## MnO4Ti [Cmmm, No. 65]
r2SCAN+U results
bulk modulus: 240 GPa

## GdKP4Ru4 [P4/mmm, No. 123]
r2SCAN results
bulk modulus: 81 GPa

## AcThPSe3 [P21/m]
r2SCAN+rVV10 results
bulk modulus: 80 GPa

## Co3Si [Fm-3m]
r2SCAN results
bulk modulus: 225 GPa

## CsCl-type LuHg [Pm-3m]
r2SCAN results
bulk modulus: 82 GPa

## GaIrMgPd [F-43m, No. 216]
r2SCAN results
bulk modulus: 170 GPa

## C5GdTa2V2 [R-3m, No. 166]
r2SCAN results
bulk modulus: 257 GPa

## CGaSc3 [Pm-3m, No. 221]
r2SCAN results
bulk modulus: 108 GPa

## OsSeSn [Pmn21, No. 31], non-spin-polarized
r2SCAN results
bulk modulus: 137 GPa

## Cl2F2Th [P21/m, No. 11]
r2SCAN+rVV10 results
bulk modulus: 38 GPa

## Tl2PtS3 [P21/m]
r2SCAN results
bulk modulus: 29 GPa

## Bi2BrGdO4 [P4/mmm, No. 123]
r2SCAN results
bulk modulus: 73 GPa

## AgB2LiO4 [P1, No. 1]
r2SCAN+rVV10 results
bulk modulus: 66 GPa

## OsAsTe [P21/c], no spin
r2SCAN results
bulk modulus: 146 GPa

## HLaPRu [P4/nmm, No. 129]
r2SCAN results
bulk modulus: 106 GPa

## BaGe2As2 [P42mc]
r2SCAN+rVV10 results
bulk modulus: 52 GPa

## SrRu2O6 [P-31m]
r2SCAN results
bulk modulus: 104 GPa

## Na3Se4V [I-43m, No. 217]
r2SCAN+rVV10 results
bulk modulus: 26 GPa

## Cs3AuPb4 [Pmmn]
r2SCAN+rVV10 results
bulk modulus: 15 GPa

## BaO7U2 [I41/amd, No. 141]
r2SCAN results
bulk modulus: 80 GPa

## ScWCo2B2 [Pmn21]
r2SCAN results
bulk modulus: 248 GPa

## CCaY2 [P-3m1, No. 164], non-spin-polarized
r2SCAN results
bulk modulus: 47 GPa

## CaMgSn [Pnma, No. 62]
PBE results
bulk modulus: 41 GPa

## Tc3Th4U3 [P63mc, No. 186], non-spin-polarized
r2SCAN results
bulk modulus: 85 GPa

## LuTe2Tl [R-3m, No. 166]
r2SCAN results
bulk modulus: 35 GPa

## K2GeTeO6 [P-31c]
r2SCAN+rVV10 results
bulk modulus: 90 GPa

## SmNi2Ge2 [P4/nmm]
PBE results
bulk modulus: 120 GPa

## CrOsTa2 [Fm-3m, No. 225]
r2SCAN results
bulk modulus: 276 GPa

## spinel LiO4Rh2
r2SCAN results
bulk modulus: 125 GPa

## CmHfTa3C5 [R3m, No. 160]
r2SCAN results
bulk modulus: 260 GPa

## BiMg2Na3O6 [C2/m, No. 12]
r2SCAN results
bulk modulus: 97 GPa

## Li2Sb2Zr [P-3m1, No. 164]
r2SCAN results
bulk modulus: 48 GPa